Simulation summary

CsPuH2F6 (C2/c); r2SCAN; calculated smallest direct gap: 0.84 eV; calculated SOC-corrected band gap: 0.71 eV